We ran r2SCAN on InAlO3 (indium aluminum oxide) (P1, No. 1) and found that its lattice constant a is 3.092 Å, its lattice constant b is 6.205 Å and its lattice constant c is 6.402 Å.

When Ti substituting for La in 2H-LaBr2 (P63/mmc) (1 in 8) is calculated with PBE+D3(BJ), the substitution energy is 1.80 eV.